Within GGA-PBE, GeInSb3Te7 [P3m1, #156] is found to have a DOS within ~0.4 eV of E_F of 0.198 states/eV per atom. hafnium monosilicide [Cmcm, #63] was studied in AM05, where its DOS within ~0.4 eV of E_F equals 0.372 states/eV per atom. IrMoW2O8 [Cmm2, #35] was studied in PW91, where its DOS within ~0.4 eV of E_F equals 0.536 states/eV per atom. LiNbS2 [P-6m2] (-1.5% biaxial strain in the (0001) plane, other dimensions held) was studied in LAK, where its DOS within ~0.4 eV of E_F equals 0.306 states/eV per atom. Mo3NbS7Se [P3m1, #156] (8 GPa) was studied in PBE+D3(BJ), where its DOS within ~0.4 eV of E_F equals 0.193 states/eV per atom. MoZrSi4 [Cmme, #67] was studied in LDA (VWN), where its DOS within ~0.4 eV of E_F equals 0.284 states/eV per atom. Within r2SCAN+SOC, Nb5HfN6 [P-31m, #162] is found to have a DOS within ~0.4 eV of E_F of 0.347 states/eV per atom. Within rev-vdW-DF2, Pb6C5Ge [P3m1, #156] is found to have a DOS within ~0.4 eV of E_F of 0.228 states/eV per atom. Mo2WTaSe8 [Pmm2, #25] (+2% equibiaxial strain in (010)) was studied in GFN1-xTB (tight binding), where its DOS within ~0.4 eV of E_F equals 0.306 states/eV per atom, its strain energy E_s equals 8.122 meV atom⁻¹ and its avg. in-plane stress (+ = tension) equals 3.290 GPa. Al10Ni3PtRh [Pm, #6] was studied in r²SCAN, where its DOS within ~0.4 eV of E_F equals 0.357 states/eV per atom. Within revPBE, Ni2CuSn [P3m1] is found to have a DOS within ~0.4 eV of E_F of 0.604 states/eV per atom. Zn2CuMg3O6 [Cm, #8] was studied in GGA-PBEsol, where its DOS within ~0.4 eV of E_F equals 0.238 states/eV per atom, its near-E_F spin polarization equals -65.36 % and its maximum local spin moment equals 0.602 Bohr magnetons. Hf5W3Si6Ge2 [Pmm2, #25] (fixed W3Ti5Si6Ge2 cell) was studied in LDA, where its DOS within ~0.4 eV of E_F equals 0.394 states/eV per atom. Within PBE+D3(BJ), NbSeTe [P-6m2, #187] (P-6m2 atomic arrangement with 35% mixed pairs) (remark: doubtful) is found to have a DOS within ~0.4 eV of E_F of 0.803 states/eV per atom. Within r2SCAN+D4, Ag4C2N3F3 [P-62m, #189] is found to have a DOS within ~0.4 eV of E_F of 0.431 states/eV per atom. Within LDA, Ta4AlC3 [P63/mmc] is found to have a DOS within ~0.4 eV of E_F of 0.309 states/eV per atom. Within GGA-PBE, Ni2Co2RuSi10 [R3m, #160] is found to have a DOS within ~0.4 eV of E_F of 0.270 states/eV per atom. Within GGA-PBE, SrCuFeO3 [P2/m] is found to have a DOS within ~0.4 eV of E_F of 0.256 states/eV per atom, a near-E_F spin polarization of -79.58 % and a maximum local spin moment of 2.823 Bohr magnetons. Mo2HfN3 [P-6m2, #187] was studied in WC, where its DOS within ~0.4 eV of E_F equals 0.398 states/eV per atom. tantalum digermanide [Pnma, #62] was studied in GGA-PBE, where its DOS within ~0.4 eV of E_F equals 0.460 states/eV per atom. Cu5In3O4 [C2/m, #12] (20 GPa) was studied in GGA-PBEsol, where its DOS within ~0.4 eV of E_F equals 0.274 states/eV per atom. Within GGA-PBE, ZrPtSi2 [Pmma] (on the lattice of TiPtSi2) is found to have a DOS within ~0.4 eV of E_F of 0.427 states/eV per atom. Within GGA-PBEsol, Hf2V4C5 [R-3m, #166] is found to have a DOS within ~0.4 eV of E_F of 0.499 states/eV per atom. Within GGA-PBEsol, Hf3Al4C6 [R-3m, #166] (+1.5% equibiaxial strain in (0001)) (remark: doubtful: the k-mesh, or the interpolation on it, may be too coarse) is found to have a DOS within ~0.4 eV of E_F of 0.145 states/eV per atom.